We ran AM05 on a Mn substitutional on In (site 2 of 2) in InSb-IV (Cmcm) (substituted fraction x = 1/12) (remark: doubtful: it includes the strain energy of another functional's geometry) and found that its ΔE_sub is 1.24 eV.

When Mg₂Cd₃Se₂Te₃(100) (Imm2) (6.7 Å thick layer) is calculated with HSE (remark: doubtful: the cells may differ in a second way, such as a distortion that only some of them made, so their differences needn't come from the stated change), the surface energy γ is 0.32 J m-2.

When Ca₂ScO₃(001) (Immm) (4.9 Å thick layer) is calculated with HSE03 (remark: doubtful: it includes the strain energy of another functional's geometry), the surface energy γ is 0.75 J m-2.

We ran r²SCAN on a Bi substitutional on P in YCo₂P₂ (P-3m1) (substituted fraction x = 1/12) and found that its cell length a is 3.765 Å, its c-axis length is 6.413 Å, its average bond length at the dopant site (4 nearest neighbors) is 2.506 Å and its ΔV/V (per-atom volumes) is 3.643 %.

We ran r²SCAN on LaYGe3 (C2/c) and found that its cell length a is 4.361 Å, its unit cell dimension b is 26.86 Å and its c-axis length is 4.030 Å.

When a Se substitutional on As in tetragonal Cu₃AsS₄ (substituted fraction x = 1/4) is calculated with r²SCAN, the ΔE_sub is 1.66 eV.

We ran r²SCAN+D3(BJ)-ATM on P substituting for N (site 1 of 4) in GaAl2N3 (C2/m) (1 in 18) (remark: doubtful: it includes the strain energy of another functional's geometry) and found that its ΔE_sub is 5.52 eV.

When a Li substitutional on B in wurtzite BP (substituted fraction x = 1/24) is calculated with SCAN+rVV10 (remark: doubtful: it includes the strain energy of another functional's geometry), the ΔE_sub is 3.93 eV.

When substitutional Mo in Rh (substituted fraction x = 1/27) is calculated with PET-OMat-S (machine-learned potential), the ΔE_sub is -1.24 eV.

When double perovskite La₂ZnIrO₆(010) (8.6 Å thick layer) is calculated with vdW-DF-C09, the DOS within ~0.2 eV of EF is 0.433 states/eV per atom, the spin polarisation near the Fermi level is -68.38 % and the largest on-site spin moment is 0.552 μB.

We ran DFT-LDA on a neutral S vacancy (site 3 of 8) in SnZrNb2S8 (P3m1) (48-atom cell, from the pure elements) (remark: doubtful: it includes the strain energy of another functional's geometry) and found that its ΔEf is 3.96 eV.

We ran r²SCAN on delafossite CuGaO₂(10-10) (R-3m) (6.9 Å thick layer) and found that its average nearest-neighbor distance is 1.842 Å, its distance between the top and bottom atomic planes of the slab is 6.123 Å and its minimum interatomic distance is 1.712 Å.

When the (010) surface of HfNiP (Pnma) (3.7 Å film) is calculated with HSE (remark: doubtful: it includes the strain energy of another functional's geometry), the surface energy γ is 2.14 J m-2.

We ran GAM on La4Ag3Cu (P4/mmm) and found that its theoretical band gap is 0.00 eV.

When CaZnPH(11-20) (R-3m) (9.9 Å thick layer) is calculated with vdW-DF3-opt1, the EA is 3.12 eV.

We ran GGA-PBEsol on ZrMnPt₂(100) (I-4m2) (5.9 Å thick layer) and found that its average nearest-neighbor distance is 2.672 Å, its distance between the top and bottom atomic planes of the slab is 3.898 Å and its minimum interatomic distance is 2.607 Å.

When an Au substitutional on Sn in α-PbO2-type SnO₂ (dopant: Au, 12.5%) is calculated with WC, the net spin magnetisation per cell is 0.995 μB and the largest on-site spin moment is 0.367 μB.

When HfZrMoIr(110) (F-43m) (11.5 Å thick layer) is calculated with HSEsol+SOC, the E_vac − EF is 4.25 eV.

When the (100) surface of CaMg2Cu4 (I4/mmm) (13.1 Å film) is calculated with GGA-PBEsol, the surface energy γ is 1.30 J m-2.

We ran HSE on TaNbC₂(001) (I4₁/amd) (8.9 Å thick layer) and found that its theoretical band gap is 0.00 eV.

When CdZn4SeS3Te (C2) is calculated with SevenNet-l3i5 (machine-learned potential), the E_form is -0.67 eV per atom.

When Cs2Cu3HfF12 (R-3m) is calculated with HSE (remark: not the ground state), the theoretical E_LUMO − E_HOMO is 4.246 eV and the largest on-site spin moment is 0.846 μB.

We ran HSE on a Fe substitutional on In (6-fold site) in Pt₂In₃ (P-3m1) (dopant: Fe, 11.1%) and found that its DOS within ~0.4 eV of EF is 0.251 states/eV per atom, its spin polarisation near the Fermi level is -17.08 %, its net spin magnetisation per cell is 3.658 μB and its largest on-site spin moment is 3.571 μB.

We ran HSE on a F substitutional on O (next to 1 Mo) in NaH₃Co₂Mo₂O₁₀ (C2/m) (substituted fraction x = 1/20) and found that its theoretical maximum gap around the Fermi energy is 2.501 eV, its theoretical E_LUMO − E_HOMO is 2.501 eV, its net spin magnetisation per cell is 11 μB and its largest on-site spin moment is 2.689 μB.

We ran GGA-PBEsol on ZrTi₃N₄ (Cmmm) and found that its DOS within ~0.4 eV of EF is 0.405 states/eV per atom.

When a Sb substitutional on As in Sc₃AsTe₃ (P2₁/m) (substituted fraction x = 1/4) is calculated with r²SCAN, the ΔE_sub is 0.99 eV.

We ran r²SCAN+SOC on ScPt₃Al₂(10-10) (P6₃/mmc) (3.7 Å thick layer) and found that its DOS within ~0.2 eV of EF is 0.604 states/eV per atom.

When MgPd₂Ga (Fm-3m) is calculated with BLYP, the DOS within ~0.2 eV of EF is 0.379 states/eV per atom and the mean Fermi velocity ⟨vF⟩ is 9.037 10⁵ m/s.

When Sc substituting for Ca in Na3Ca3AlSb4 (P63mc) (1 in 12) is calculated with GGA-PBEsol (remark: doubtful), the net spin magnetisation per cell is 0.500 μB and the largest on-site spin moment is 0.197 μB.

When BaSrGe₃(100) (Cmcm) (9.7 Å thick layer) is calculated with r²SCAN+D3(BJ)-ATM, the E_vac − EF is 3.14 eV.

We ran HSE on Ba₃Rh(110) (Cmcm) (12.2 Å thick layer) and found that its DOS within ~0.2 eV of EF is 0.763 states/eV per atom.

When ZrPd₅Zn₄ (P4/mmm) is calculated with HSEsol, the DOS within ~0.2 eV of EF is 0.368 states/eV per atom.